Calculated properties

AgBeGaTe3 (Cm, No. 8)
functional: r2SCAN+rVV10
atomic volume: 27.3 Å³/atom